Calculated properties

1. bare Si(100), with buckled dimers (p(2×2)), C atom (bonded to 3 H and Al; one of 2 alike) of intact adsorbed AlMe2Cl, coverage 0.85 per nm²: r²SCAN ΔSCF on r²SCAN+rVV10 geometries (remark: not checked against measurements; partly dissociated, with a bond stretched by over 18%; at best metastable, as a reacted form is lower) C 1s core-level shift (CLS) referenced to C coordinated by 3 H and Al in the free AlMe2Cl molecule -1.65 eV, initial-state part of the C 1s shift (relative to C bonded to 3 H and Al in gaseous AlMe2Cl) -0.08 eV, final-state (screening) part of the C 1s shift (relative to C bonded to 3 H and Al in gaseous AlMe2Cl) -1.57 eV
2. hydroxylated α-cristobalite SiO₂(101) (single silanols, 4.9 OH/nm²), C atom (in C6H18HfN3; bonded to 2 H, N and C; one of 2 alike) of the adsorbed product of the step O-Hf(NEtMe)3* + NH3 → O-Hf(NH2)(NEtMe)2* + HNEtMe (earlier: Hf(NEtMe)4 binds at O-H and loses NEtMe as HNEtMe), coverage 0.61 per nm²: r²SCAN ΔSCF on r²SCAN+rVV10 geometries (remark: not checked against measurements; the product may have lower forms) XPS chemical shift of C 1s vs. C bonded to 2 H, N and C in Hf(NEtMe)4(g) -0.17 eV, initial-state part of the C 1s shift (relative to C bonded to 2 H, N and C in gaseous Hf(NEtMe)4) 0.42 eV, final-state (screening) part of the C 1s shift (relative to C bonded to 2 H, N and C in gaseous Hf(NEtMe)4) -0.59 eV
3. (110) surface of molybdenum with a 2×1 superstructure of oxygen in threefold hollows at half-monolayer coverage, C atom (bonded to 2 H and 2 C; one of 2 alike) of intact adsorbed BuOH, coverage 0.89 per nm²: PBEsol ΔSCF on r²SCAN+rVV10 geometries (remark: not checked against measurements; the hole is probably overscreened in this small cell) core-level C 1s binding-energy shift (relative to C bonded to 2 H and 2 C in gaseous BuOH, 1.52 and 1.52 Å from its heavy neighbours, after adding the adsorbate-free surface's work function) -0.19 eV
4. Ru(0001)-p(2×2)-O (θ = 1/4, hcp sites), C atom (in C5H5; bonded to H and 2 C, and to Ru of the surface; C-C 1.42 to 1.46 Å, C-surface Ru 2.40 Å; one of 2 alike) of the adsorbed product of the step RuCp2 → Ru(C5H5)* + C5H5*, coverage 0.99 per nm²: r²SCAN ΔSCF on r²SCAN+rVV10 geometries (remark: not checked against measurements; the product may have lower forms) C 1s core-level shift relative to C bonded to H, 2 C and Ru in gas-phase RuCp2 (adsorbate-free surface's work function added) -0.56 eV, initial-state part of the C 1s shift (relative to C bonded to H, 2 C and Ru in gaseous RuCp2, after adding the adsorbate-free surface's work function) 1.99 eV, final-state (screening) part of the C 1s shift (relative to C bonded to H, 2 C and Ru in gaseous RuCp2, after adding the adsorbate-free surface's work function) -2.55 eV
5. α-Al2O3 (R-3c), C on Al's site next to interstitial O, charge +1, atom: C with 4 O at 1.38 to 1.42 Å, part of the defect: HSE06 ΔSCF on r²SCAN geometries (remark: such values missed their lab check) C 1s BE shift referenced to the carbon-on-aluminum defect with charge +1 -0.05 eV
6. bare monoclinic HfO2(-111), C atom (in C4F5; bonded to 2 C) of reacted hexafluorobutadiene (split into C4F5 (on Hf and O) and F (on Hf)), coverage 0.76 per nm²: r²SCAN ΔSCF on r²SCAN+rVV10 geometries (remark: not checked against measurements; other products may be lower) core-level C 1s binding-energy shift (relative to C bonded to 2 C and F in gaseous C4F6) -3.71 eV, initial-state part of the C 1s shift (relative to C bonded to 2 C and F in gaseous C4F6) -2.19 eV, final-state (screening) part of the C 1s shift (relative to C bonded to 2 C and F in gaseous C4F6) -1.52 eV